First-principles data

formula	symmetry	case	functional	remark	isotropic component of the ¹⁷⁷Hf hyperfine tensor [MHz]	axial part (A∥ − A_iso)/2 of the ¹⁷⁷Hf hyperfine tensor [MHz]
HfO2	Pca21	Y on Hf's site next to a vacancy of O, charge +2, spin 1/2, on the O site with 3 Hf at a mean 2.10 Å, about C1 symmetry, nucleus: Hf with 7 O at 2.08 to 2.23 Å, 2.11 Å from the atom with the most spin	hybrid DFT (HSE06)	the electron may be partly the host's own; the isotropic part lacks core polarization	-16.3	-0.46